Calculated properties

La5Ge2P2 (Cmce); r2SCAN+rVV10; permittivity at 633 nm (ε1): 5.5; permittivity at 633 nm (ε2): 13
Hf3Zn4Ga2 (C2/m); r²SCAN; permittivity at 633 nm (ε1): 5.0; permittivity at 633 nm (ε2): 19
Mg₄RhAg₃ (P4/mmm, no. 123); r²SCAN; permittivity at 633 nm (ε1): -14; permittivity at 633 nm (ε2): 12
Mg₂NiIn₂ (I4₁/amd, no. 141); r²SCAN; permittivity at 633 nm (ε1): -12; permittivity at 633 nm (ε2): 19
Ca₃YAu₄ (Im3̄m, no. 229); r²SCAN; permittivity at 633 nm (ε1): -4.7; permittivity at 633 nm (ε2): 4.8
LaMgCu (Pmma, no. 51); r²SCAN; permittivity at 633 nm (ε1): -9.3; permittivity at 633 nm (ε2): 16
ZrCoPtIn (F-43m); r²SCAN; permittivity at 633 nm (ε1): 12; permittivity at 633 nm (ε2): 17
PdAu6 (P4/mmm); r²SCAN; permittivity at 633 nm (ε1): -5.8; permittivity at 633 nm (ε2): 14
Ti₂Ni₂Pd₂InAl (P4̄m2, no. 115); r²SCAN; permittivity at 633 nm (ε1): 6.7; permittivity at 633 nm (ε2): 17
SrRhZn₂ (Cmcm, no. 63); r²SCAN; permittivity at 633 nm (ε1): -8.0; permittivity at 633 nm (ε2): 16
CaPtAl₃ (Pnma, no. 62); r²SCAN; permittivity at 633 nm (ε1): -2.5; permittivity at 633 nm (ε2): 18
Y5Ge3C (P63/mcm); r²SCAN; permittivity at 633 nm (ε1): 7.2; permittivity at 633 nm (ε2): 13
CaSn₂Bi (P4/mmm, no. 123); r2SCAN+rVV10; permittivity at 633 nm (ε1): -24; permittivity at 633 nm (ε2): 19
Cr₂Mn₂Fe₂GeSi (P4̄m2, no. 115); r²SCAN; permittivity at 633 nm (ε1): -1.5; permittivity at 633 nm (ε2): 30
Cr₂Ni₉Al (P4/mmm, no. 123); r²SCAN; permittivity at 633 nm (ε1): -13; permittivity at 633 nm (ε2): 35
TiTa₂Nb (Fm3̄m, no. 225); r²SCAN; permittivity at 633 nm (ε1): -2.7; permittivity at 633 nm (ε2): 11